| Compound | Symmetry | Method | Result |
|---|---|---|---|
| FeGeMn | P-3m1 | r²SCAN | avg. Bader vol. (Mn) 11.3 Å^3; avg. Bader vol. (Fe) 12.1 Å^3; avg. Bader vol. (Ge) 16.0 Å^3 |
| Hf4Ir3Nb | I4/mmm | r²SCAN | avg. Bader vol. (Hf) 13.2 Å^3; avg. Bader vol. (Nb) 18.3 Å^3; avg. Bader vol. (Ir) 23.4 Å^3 |
| BiCs2O6Pu | Fm-3m | r²SCAN+U | avg. Bader vol. (Cs) 28.4 Å^3; avg. Bader vol. (Bi) 17.7 Å^3; avg. Bader vol. (Pu) 13.1 Å^3; avg. Bader vol. (O) 14.0 Å^3 |
| La5Sb2AsN | P4/mmm | r²SCAN+rVV10 | avg. Bader vol. (La) 24.6 Å^3; avg. Bader vol. (Sb) 44.3 Å^3; avg. Bader vol. (As) 42.5 Å^3; avg. Bader vol. (N) 14.7 Å^3 |